| compound | space group | system | theory | result |
|---|---|---|---|---|
| tetragonal La2Rh4GaAl3 | P-4m2 | - | mBEEF | ΔEf -1.0 eV/atom |
| Ge3S4Te2 | P3m1 | -0.5% biaxial strain in the (0001) plane | r2SCAN+D3(BJ) | density of states N(E) averaged over approximately EF ± 0.2 eV 0.445 states/eV per atom; strain energy 0.729 meV/atom; mean in-plane stress (negative in compression) -0.876 GPa |
| rhombohedral Hf2NbMo3 | R-3m | biaxial ε∥ = -2%, (0001) plane | DFT (PBEsol) | average volume per atom 18 Å³/atom |
| orthorhombic Mn3Pt2PdNi2 | Pmmm | - | DFT (PBEsol) | average volume per atom 13 Å³/atom |